{"formula": "CdK4O3", "sg": "Cc", "xc": "r2SCAN", "bulk modulus [GPa]": 29}
{"formula": "CaCuV2O7", "sg": "P2/c", "xc": "r²SCAN+U", "bulk modulus [GPa]": 81}
{"formula": "Al10Si2O19", "sg": "Pm", "xc": "r2SCAN", "bulk modulus [GPa]": 125, "expt.": "Al5SiO9.5 (alloy, mullite, Pbam): bulk modulus 169.4 GPa (single crystal, 298 K, derived from single-crystal elastic constants, Brillouin spectroscopy)"}
{"formula": "AlMnEr", "sg": "Imma", "xc": "r2SCAN", "bulk modulus [GPa]": 73}
{"formula": "CoCaB", "sg": "P4/nmm", "xc": "r²SCAN+rVV10", "bulk modulus [GPa]": 64}
{"formula": "DyLa3", "sg": "I4/mmm", "xc": "r2SCAN", "bulk modulus [GPa]": 27}
{"formula": "In5IrSr", "sg": "P4/mmm", "xc": "r2SCAN", "bulk modulus [GPa]": 63}
{"formula": "Ga2NiHf6", "sg": "P-62m", "xc": "r2SCAN", "bulk modulus [GPa]": 128}